HSE06 on r2SCAN geometries predicts that a Ga atom (bonded to 4 O; 3.62 Å from the defect) at interstitial H (charge +1; as a hydroxyl; nearest metals Ga at 2.4 Å, Zn at 2.6 Å, Ga at 2.6 Å, In at 2.7 Å and In at 2.7 Å) in amorphous InGaZnO4 generated with a cooling rate of 270 K/ps (remark: such values missed their lab check; a learned potential made the glass) has a NQCC C_Q for Ga-71 of 21.2 MHz.